Simulation summary

[ωB97M-V with measured sublimation enthalpies] the reaction MoI4(g) + 2 H2O(g) → Mo(s) + O2(g) + 4 HI(g) (remark: this method missed its lab check): enthalpy of reaction at 298 K = 4.58 eV
[ωB97M-V with measured sublimation enthalpies] reaction Rh(Me-amd)(CO)2(g) + 6 N2O(g) → Rh(s) + 4 CO2(g) + 2 HCN(g) + 7/2 H2(g) + 6 N2(g), Me-amd: N,N'-dimethylacetamidinate (remark: this method missed its lab check): enthalpy of reaction at 298 K = -16.70 eV